Computed values

Q: What does r²SCAN give for Rh3PbGe2 [P6/mmm]?
A: The magnetization M is 0.00 μ_B/atom.

Q: What does r2SCAN+D4 give for NbH [R-3m]?
A: The magnetization M is 0.00 μ_B/atom.

Task: estimate the r²SCAN result for SrNi12B6 [R-3m].
Answer: magnetization M 0.00 μ_B/atom

Task: estimate the r²SCAN result for Nd3Ga5O12 garnet (remark: 4f moments left out).
Answer: magnetization M 0.00 μ_B/atom